| crystal | symmetry | system | functional | remark | result |
|---|---|---|---|---|---|
| Co3Fe2Ge | P-3m1, trigonal | neutral missing cobalt atom (v_Co) (next to 5 Fe and 3 Ge), relative to the pure elements, supercell of 36 atoms | SevenNet-l3i5 (machine-learned potential) | - | ΔEf 1.28 eV |
| Pd9ZrLa2 | P4/mmm, tetragonal | neutral zirconium antisite on the lanthanum site (Zr_La), supercell of 24 atoms | r2SCAN+rVV10 | - | average DOS within approximately ±0.4 eV of the Fermi level 0.168 states/eV per atom |
| niobium sesquioxide | C2/c, monoclinic | (110) surface plane, 8.8 Å thin film | HSE06 | - | calculated band gap 0.00 eV |
| EuPtGe3 | I4mm | - | TASK | doubtful | average DOS within approximately ±0.2 eV of the Fermi level 0.446 states/eV per atom; spin polarization near EF 31.18 % |
| NiZnAs | F-43m | neutral Ni-on-As antisite, 24-atom cell | WC | - | average DOS within approximately ±0.4 eV of the Fermi level 0.534 states/eV per atom |
| LaIrAl3 | - | (100) film, about 9 Å thick, with In for the outermost Al | rev-vdW-DF2 | - | work function Φ 4.07 eV |
| PtNb2Ti | P42/mmc, tetragonal | neutral niobium antisite on the titanium site (Nb_Ti), relative to the pure elements, supercell of 32 atoms | AM05 | doubtful: it includes the strain energy of another functional's geometry | ΔEf 0.32 eV |
| SnGe2SiS8 | P2, monoclinic | - | PBEsol | - | K0 20 GPa |
| Al2Cu5Si | I4/mmm, tetragonal | (100) surface plane, 9.4 Å thin film | LDA | - | work function Φ 4.76 eV |
| IrRh2Pt12 | I4/m | - | vdW-DF | doubtful: it includes the strain energy of another functional's geometry | E_f 0.06 eV/atom |
| HgAu2Li2Hf | Cm, monoclinic | - | HSE06 | - | average DOS within approximately ±0.4 eV of the Fermi level 0.293 states/eV per atom |
| U2SbAsSe2 | P21/m | (010) surface, 6.0 Å film | r²SCAN | - | net spin moment 0.78 μB per atom |